DFT results

Task: estimate the PBE0+SOC result for Al$_3$B$_2$As$_5$ (R3m, rhombohedral).
Answer: calculated minimum direct energy gap 1.823 eV

Task: estimate the r2SCAN result for TaS (P$\bar{6}$m2, hexagonal).
Answer: Debye temperature from elastic wave velocities 397.2 K

Q: What does PBEsol give for Hf$_2$Ta$_3$Pt (R$\bar{3}$m, rhombohedral)?
A: The formation energy per atom is -0.35 eV/atom.

Task: estimate the PET-MAD-S 1.6 (machine-learned potential) result for In$_2$Sb$_2$Te$_5$Se (Pm, monoclinic) (remark: doubtful: it includes the strain energy of another functional's geometry).
Answer: energy of mixing ΔE$_{mix}$ (reference states: InSbTe$_3$ and InSbSe$_3$, both in space group R3m) -3.311 meV/atom

Task: estimate the mBEEF result for Hf$_3$S$_4$Te$_2$ (C2/m, monoclinic) (+2% isotropic strain within the (100) plane).
Answer: calculated bandgap energy 0.00 eV

Task: estimate the PBEsol result for MgZn$_4$O$_5$ (R$\bar{3}$m, rhombohedral) (remark: doubtful).
Answer: hole conductivity effective mass (directional harmonic mean) 1.072 m_e

Task: estimate the PBEsol result for BeZnGe$_2$As$_4$ (I$\bar{4}$, tetragonal) (remark: doubtful).
Answer: average ε$_∞$ 14.60 and direction-averaged n(0) 3.821

Q: What does AFQMC give for MgC$_2$ (P4$_2$/mnm, tetragonal)?
A: The E$_{coh}$ is 5.307 eV/atom.

Task: estimate the PBEsol+SOC result for Fr$_2$AgAsCl$_6$ (Fm$\bar{3}$m, cubic) (+2.4% isotropic strain within the (001) plane).
Answer: energy relative to the unstrained structure 4.053 meV/atom and mean in-plane stress (negative in compression) 0.944 GPa

Task: estimate the r2SCAN result for Cd3Zn3SeTe5 (P3m1) (at 1.5 GPa).
Answer: lowest Γ-point phonon frequency excluding acoustic modes (imaginary reported as negative) 18.65 cm⁻¹

Q: What does r²SCAN+D3(BJ) give for M'-type LuTaO$_4$?
A: The formation energy per atom is -3.56 eV/atom.

Task: estimate the HSE06 result for SrCuSi (P4/nmm, tetragonal) (in the unit cell of SrIrSi).
Answer: calculated bandgap energy 0.00 eV